First-principles data

Within PET-OMat-S (machine-learned potential), a neutral Zr$_{Pd}$ center in In$_2$PdZr (#123) (relative to the pure elements, supercell of 32 atoms) is found to have an E$_f$ of 1.31 eV. Within PBEsol, a neutral N interstitial in YPdAl (Pnma) (24-atom cell, from the pure elements) is found to have an E$_f$ of -1.08 eV. Within r2SCAN, a neutral Cu$_{Zn}$ center (site 3 of 4) in CuRu$_2$Zn$_9$ (#123) (relative to the pure elements, supercell of 48 atoms) is found to have an E$_f$ of 0.19 eV. A neutral Se vacancy (site 1 of 2) in KBiSe2 (R3m) (28-atom cell, from the pure elements) was studied in vdW-DF2, where its E$_f$ equals 2.08 eV. A neutral V$_{S}$ center (site 2 of 3) in Cd$_5$PbS$_3$Te$_3$ (#8) (relative to the pure elements, supercell of 36 atoms) was studied in HSE06 (remark: doubtful: it includes the strain energy of another functional's geometry), where its E$_f$ equals 3.13 eV. Within r2SCAN+rVV10, a neutral Fe vacancy (site 3 of 3) in Fe7Ir (I4/mmm) (32-atom cell, Ir-rich) is found to have an E$_f$ of 2.25 eV. A neutral O$_{i}$ center in Al$_4$CuRu$_3$ (#123) (relative to the pure elements, supercell of 32 atoms) was studied in SCAN+rVV10 (remark: doubtful: it includes the strain energy of another functional's geometry), where its E$_f$ equals -1.21 eV. Within PBEsol, a neutral Sn$_{i}$ center in ordered Sn$_{0.375}$Ge$_{0.5625}$Si$_{0.0625}$ (#8) (relative to the pure elements, supercell of 32 atoms) (remark: doubtful: it relaxed to a cell whose proportions differ from the given one's by over 8%) is found to have an E$_f$ of 1.47 eV. A neutral K$_{i}$ center in ordered Rb$_{0.8}$K$_{0.2}$H (#166) (relative to the pure elements, supercell of 40 atoms) was studied in r2SCAN, where its E$_f$ equals 2.44 eV. Within r2SCAN+SOC, a neutral Pd$_{Ti}$ center (site 1 of 2) in Pd$_3$Pt$_3$Ti$_2$ (#194) (relative to the pure elements, supercell of 48 atoms) (remark: doubtful: it includes the strain energy of another functional's geometry) is found to have an E$_f$ of 3.31 eV. Within PET-OMat-S (machine-learned potential), a neutral Br vacancy in ZrBr2I2 (P-1) (30-atom cell, from the pure elements) (remark: doubtful: it includes the strain energy of another functional's geometry) is found to have an E$_f$ of 2.28 eV. A neutral Ta vacancy (next to 12 Co, 3 Ta and 1 W) in Ta3WCo8 (P3m1) (36-atom cell, from the pure elements) was studied in MACE-MPA-0 (machine-learned potential), where its E$_f$ equals 3.25 eV. Within HSE06, a neutral Rh-on-Cu antisite in CuRhF6 (R-3) (32-atom cell, from the pure elements) (remark: doubtful: it includes the strain energy of another functional's geometry) is found to have an E$_f$ of -1.31 eV. Within r2SCAN, a neutral V$_{K}$ center in KTe$_5$Tl (#8) (relative to the pure elements, supercell of 28 atoms) (remark: doubtful: it includes the strain energy of another functional's geometry) is found to have an E$_f$ of 2.67 eV. A neutral V$_{Ti}$ center (next to 3 C and 3 N) in CHf$_2$N$_3$Ti$_2$ (#160) (relative to the pure elements, supercell of 32 atoms) was studied in PET-OMat-S (machine-learned potential), where its E$_f$ equals 5.22 eV. Within PBEsol, a neutral V$_{S}$ center (4-fold site) in Fe$_2$S$_3$Tl (#63) (relative to the pure elements, supercell of 24 atoms) (remark: doubtful) is found to have an E$_f$ of 3.57 eV. Within r2SCAN+SOC, a neutral V$_{Ir}$ center (site 1 of 4) in Ir$_9$PtW$_2$ (#123) (relative to the pure elements, supercell of 48 atoms) (remark: doubtful: it includes the strain energy of another functional's geometry) is found to have an E$_f$ of 1.95 eV. A neutral V$_{Zn}$ center in FeZnZr$_6$ (#12) (relative to the pure elements, supercell of 32 atoms) was studied in PBEsol, where its E$_f$ equals 0.83 eV. Within PBEsol, a neutral Cu$_{Ni}$ center in AlCu$_2$Ni (#8) (relative to the pure elements, supercell of 36 atoms) is found to have an E$_f$ of 0.27 eV. A neutral La vacancy (20-fold site) in LaPtNi2 (C2/m) (36-atom cell, from the pure elements) was studied in MACE-MPA-0 (machine-learned potential), where its E$_f$ equals 2.65 eV. Within MACE-MPA-0 (machine-learned potential), a neutral In$_{Ni}$ center in InMgNiRh (#216) (relative to the pure elements, supercell of 32 atoms) is found to have an E$_f$ of 1.11 eV. A neutral V$_{Cu}$ center (7-fold site) in Cu$_3$Ge$_2$Sr (#194) (relative to the pure elements, supercell of 36 atoms) was studied in SevenNet-l3i5 (machine-learned potential), where its E$_f$ equals 0.34 eV. A neutral H$_{i}$ center in Lu$_2$Te$_3$ (lutetium sesquitelluride) (#70) (Te-rich limit, 40-atom supercell) was studied in r2SCAN (remark: doubtful), where its E$_f$ equals 1.61 eV. Within MACE-MPA-0 (machine-learned potential), a neutral V$_{Cl}$ center in AgClCs$_2$ (#63) (relative to the pure elements, supercell of 40 atoms) is found to have an E$_f$ of 4.34 eV.